{"formula": "antiperovskite AuRb3O", "sg": "Pm-3m, No. 221", "case": "neutral H at an interstitial site (H_i), supercell size: 40 atoms", "xc": "B1WC", "maximum spin magnetic moment on a single atom [Bohr magnetons]": 0.092}
{"formula": "FeYF6", "sg": "C2/m, No. 12", "xc": "r2SCAN", "maximum spin magnetic moment on a single atom [Bohr magnetons]": 4.162}